First-principles data

Q: What does DFT (PBEsol) give for the (001) surface of β-FeB (Pnma) (5.9 Å film)?
A: The density of states N(E) averaged over approximately E$_{F}$ ± 0.2 eV is 0.607 states/eV per atom, the degree of spin polarisation around E$_{F}$ is -50.22 % and the maximum local spin moment is 1.940 μB.

Q: What does DFT (PBE) give for BaHg (Pm-3m)?
A: The density of states N(E) averaged over approximately E$_{F}$ ± 0.2 eV is 0.672 states/eV per atom and the Fermi velocity averaged over the Fermi surface is 6.948 10⁵ m/s.

Q: What does DFT (PBEsol) give for the (010) PtPdGe$_{2}$ surface (Pmn2$_{1}$, no. 31) (slab thickness = 17.2 Å)?
A: The density of states N(E) averaged over approximately E$_{F}$ ± 0.2 eV is 0.386 states/eV per atom.

Task: estimate the DFT-LDA result for a slab cut parallel to the (0001) plane of Fe (elemental iron) (slab thickness of about 10 Å) (remark: doubtful).
Answer: density of states N(E) averaged over approximately E$_{F}$ ± 0.2 eV 1.681 states/eV per atom

Task: estimate the DFT (PBE) result for the (11-20) surface of ZrTaCN (R3m) (8.0 Å film).
Answer: density of states N(E) averaged over approximately E$_{F}$ ± 0.2 eV 0.394 states/eV per atom

Q: What does DFT (PBEsol) give for the (001) rutile molybdenum(IV) oxide surface (slab thickness = 4.8 Å)?
A: The density of states N(E) averaged over approximately E$_{F}$ ± 0.2 eV is 0.327 states/eV per atom.

Task: estimate the DFT (r2SCAN) result for TiPt$_{8}$ (I4/mmm, no. 139).
Answer: density of states N(E) averaged over approximately E$_{F}$ ± 0.2 eV 0.910 states/eV per atom

Q: What does DFT (r2SCAN) give for Ga3NAs2 (Imm2)?
A: The density of states N(E) averaged over approximately E$_{F}$ ± 0.2 eV is 0.019 states/eV per atom.

Q: What does DFT (PBEsol) give for the (110) surface of RuIrCo3 (I4mm) (3.7 Å film)?
A: The density of states N(E) averaged over approximately E$_{F}$ ± 0.2 eV is 1.533 states/eV per atom, the degree of spin polarisation around E$_{F}$ is -37.77 % and the maximum local spin moment is 1.786 μB.

Task: estimate the DFT-LDA result for the (100) Y$_{2}$BiO$_{2}$ surface (I4/mmm, no. 139) (slab thickness = 5.8 Å) (remark: doubtful).
Answer: density of states N(E) averaged over approximately E$_{F}$ ± 0.2 eV 0.258 states/eV per atom

Q: What does DFT (PBEsol) give for the (11-20) surface of layered LiMoO2 (R-3m) (8.3 Å film)?
A: The density of states N(E) averaged over approximately E$_{F}$ ± 0.2 eV is 0.321 states/eV per atom.

Task: estimate the DFT (PBEsol) result for a (100) slab of Cu$_{2}$Sb (dicopper antimonide) (P4/nmm, no. 129) (slab thickness = 5.9 Å).
Answer: density of states N(E) averaged over approximately E$_{F}$ ± 0.2 eV 0.589 states/eV per atom

Q: What does DFT (PBE) give for the (111) L12 PdCu$_{3}$ surface (Pm$\bar{3}$m, no. 221) (slab thickness = 8.4 Å) (remark: doubtful)?
A: The density of states N(E) averaged over approximately E$_{F}$ ± 0.2 eV is 0.334 states/eV per atom.

Q: What does AM05 give for Ta$_{2}$NbGe$_{6}$ (C222, no. 21)?
A: The density of states N(E) averaged over approximately E$_{F}$ ± 0.2 eV is 0.389 states/eV per atom.

Task: estimate the DFT (PBE) result for TiTaSi$_{4}$ (F222, no. 22).
Answer: density of states N(E) averaged over approximately E$_{F}$ ± 0.2 eV 0.251 states/eV per atom

Q: What does DFT (r2SCAN) give for V$_{2}$CSi (R$\bar{3}$m, no. 166)?
A: The density of states N(E) averaged over approximately E$_{F}$ ± 0.2 eV is 0.945 states/eV per atom and the Fermi velocity averaged over the Fermi surface is 2.866 10⁵ m/s.

Q: What does DFT-LDA give for a (001) film of TiSi2 (about 9 Å thick, with Ta for the outermost Ti)?
A: The density of states N(E) averaged over approximately E$_{F}$ ± 0.2 eV is 0.682 states/eV per atom.

Q: What does BLYP give for MoFe$_{2}$B$_{4}$ (Immm, no. 71)?
A: The density of states N(E) averaged over approximately E$_{F}$ ± 0.2 eV is 0.535 states/eV per atom, the degree of spin polarisation around E$_{F}$ is -63.22 % and the maximum local spin moment is 0.703 μB.

Task: estimate the DFT (PBE) result for Ti$_{2}$MoAl (Fm$\bar{3}$m, no. 225).
Answer: density of states N(E) averaged over approximately E$_{F}$ ± 0.2 eV 0.707 states/eV per atom and Fermi velocity averaged over the Fermi surface 3.152 10⁵ m/s

Task: estimate the r2SCAN+SOC result for TiSb$_{2}$ (titanium diantimonide) (I4/mcm, no. 140) (remark: doubtful).
Answer: density of states N(E) averaged over approximately E$_{F}$ ± 0.2 eV 0.245 states/eV per atom

Q: What does DFT (PBE) give for the (001) IrPd$_{2}$NiGe$_{2}$ surface (P$\bar{4}$m2, no. 115) (slab thickness = 6.4 Å)?
A: The density of states N(E) averaged over approximately E$_{F}$ ± 0.2 eV is 0.695 states/eV per atom.

Task: estimate the DFT-LDA result for a slab cut parallel to the (110) plane of LiAg$_{2}$Ge (about 9 Å thick, with magnesium in place of the outermost silver).
Answer: density of states N(E) averaged over approximately E$_{F}$ ± 0.2 eV 0.223 states/eV per atom

Task: estimate the optB88-vdW result for 1T-tantalum(IV) sulfide (P$\bar{3}$m1, no. 164).
Answer: density of states N(E) averaged over approximately E$_{F}$ ± 0.2 eV 0.519 states/eV per atom and Fermi velocity averaged over the Fermi surface 5.113 10⁵ m/s

Task: estimate the DFT (PBE) result for VAlO$_{3}$ (R$\bar{3}$, no. 148).
Answer: density of states N(E) averaged over approximately E$_{F}$ ± 0.2 eV 0.516 states/eV per atom, degree of spin polarisation around E$_{F}$ 100 % and maximum local spin moment 1.814 μB